formula  system  functional  remark  standard electrode potential relative to the standard hydrogen electrode (SHE) [V]
aqueous half-reaction [RuO3(OH)(H2O)]⁻ + H2O + 2 H⁺ + 2 e⁻ ⇌ [Ru(OH)5(H2O)]⁻  -  PBE0-D3(BJ)/SMD//B3LYP-D4 with 12 explicit outer waters  the method's mean absolute error on like measurements is 0.19 V  1.06
aqueous half-reaction [Ru(OH)4(H2O)2] + e⁻ ⇌ [Ru(OH)4(H2O)2]⁻  -  ωB97M-V/SMD//B3LYP-D4 with no outer waters and a literature proton hydration energy  this method missed its lab check; the method's mean absolute error on like measurements is 0.49 V  0.13
aqueous half-reaction [VF4(H2O)2]⁻ + e⁻ ⇌ [VF4(H2O)2]²⁻  -  r2SCAN-D4/SMD//B3LYP-D4 with no outer waters and a literature proton hydration energy  the same calculation in ωB97M-V/SMD missed its lab check; the method's mean absolute error on like measurements is 0.26 V  -2.19
aqueous half-reaction [Cu(H3SiO4)(H2O)5]⁺ + e⁻ ⇌ [Cu(H3SiO4)(H2O)] + 4 H2O  ligand, in any protonation state: silicate  r2SCAN-D4/SMD//B3LYP-D4 with no outer waters and a literature proton hydration energy  the same calculation in ωB97M-V/SMD missed its lab check; the method's mean absolute error on like measurements is 0.26 V  0.27
aqueous half-reaction [TiO(H2O)5]²⁺ + e⁻ ⇌ [Ti(OH)2(H2O)4]⁺  -  r2SCAN-D4/SMD//B3LYP-D4 with no outer waters and a literature proton hydration energy  the same calculation in ωB97M-V/SMD missed its lab check; the method's mean absolute error on like measurements is 0.26 V  -0.34
aqueous half-reaction [MnF3(H2O)3] + e⁻ ⇌ [MnF3(H2O)3]⁻  -  r2SCAN-D4/SMD//B3LYP-D4 with 12 explicit outer waters  the method's mean absolute error on like measurements is 0.30 V  0.20
aqueous half-reaction [CuI(H2O)4]⁺ + e⁻ ⇌ [CuI(H2O)3] + H2O  -  ωB97M-V/C-PCM//B3LYP-D4 with no outer waters and a literature proton hydration energy  the same calculation in ωB97M-V/SMD missed its lab check  1.11
the aqueous half-reaction [Ti(OH)3(H2O)3]⁺ + e⁻ ⇌ [Ti(OH)3(H2O)3]  -  r2SCAN-D4/SMD//B3LYP-D4 with 12 explicit outer waters  the method's mean absolute error on like measurements is 0.30 V  -0.98
aqueous half-reaction [V(OH)(H2O)5]²⁺ + e⁻ ⇌ [V(OH)(H2O)5]⁺  -  ωB97M-V/SMD//B3LYP-D4 with no outer waters and a literature proton hydration energy  this method missed its lab check; the method's mean absolute error on like measurements is 0.49 V  -0.30
aqueous half-reaction [CuF(H2O)5]⁺ + e⁻ ⇌ [CuF(H2O)3] + 2 H2O  -  PBE0-D3(BJ)/SMD//B3LYP-D4 with 12 explicit outer waters  the method's mean absolute error on like measurements is 0.19 V  0.20
aqueous half-reaction [CeF(H2O)7]³⁺ + e⁻ ⇌ [CeF(H2O)7]²⁺  -  LC-ωPBE-D3(BJ)/SMD//B3LYP-D4 with no outer waters and a literature proton hydration energy  the same calculation in ωB97M-V/SMD missed its lab check; the method's mean absolute error on like measurements is 0.44 V  2.61
aqueous half-reaction [Ru(NH3)(H2O)5]⁴⁺ + e⁻ ⇌ [Ru(NH3)(H2O)5]³⁺  -  PBE0-D3(BJ)/SMD//B3LYP-D4 with 12 explicit outer waters  the method's mean absolute error on like measurements is 0.19 V  1.84
aqueous half-reaction [Cr(OH)2(H2O)4]⁺ + H⁺ + e⁻ ⇌ [Cr(OH)(H2O)4]⁺ + H2O  -  ωB97M-V/SMD//B3LYP-D4 with 12 explicit outer waters  the method's mean absolute error on like measurements is 0.19 V  -0.35
the aqueous half-reaction [Mn(HO2)(H2O)5]²⁺ + e⁻ ⇌ [Mn(HO2)(H2O)5]⁺  ligand, in any protonation state: peroxide  LC-ωPBE-D3(BJ)/SMD//B3LYP-D4 with no outer waters and a literature proton hydration energy  the same calculation in ωB97M-V/SMD missed its lab check; the method's mean absolute error on like measurements is 0.44 V; spin-contaminated  1.02
aqueous half-reaction [Cu(NO2)(H2O)5]⁺ + e⁻ ⇌ [Cu(NO2)(H2O)3] + 2 H2O  ligand, in any protonation state: nitrite  PBE0-D3(BJ)/SMD//B3LYP-D4 with no outer waters and a literature proton hydration energy  the same calculation in ωB97M-V/SMD missed its lab check; the method's mean absolute error on like measurements is 0.38 V  0.45
aqueous half-reaction [MnO3(OH)] + H⁺ + e⁻ ⇌ [MnO2(OH)2]  -  PBE0-D3(BJ)/SMD//B3LYP-D4 with no outer waters  the same calculation in ωB97M-V/SMD missed its lab check; the method's mean absolute error on like measurements is 0.38 V  1.88